Simulation summary

With transition-state theory on optB88-vdW//r2SCAN+rVV10, we obtain for the reaction C5H14NSi* + H2O → SiMe3(NMe2) + OH* at a full inhibitor layer of (dimethylamino)trimethylsilane (bound by SiMe3(NMe2) → SiC5H14N* + ½ H2; 2.0 per nm²) on clean (110) surface of molybdenum (surface cell area 1.54 nm², p = 10 Pa) (remark: r2SCAN+rVV10 missed its lab check on layers' densities and losses; includes a rearrangement of the surface) an Arrhenius activation energy of the surface reaction starting from the adsorbed state at 250 °C of 0.35 eV and a decadic logarithm of the rate coefficient in s⁻¹ for reaction out of the adsorbed state at 250 °C of 9.3.
With r2SCAN on PBEsol geometries, we obtain for the amorphous phase of Co$_{65}$Al$_{35}$ (melt-quenched, begun with parallel moments) (remark: one sample is partly crystalline; this functional tends to overestimate metals' moments; a learned potential made the glass) a DOS at E$_F$ of 0.68 states/(eV atom).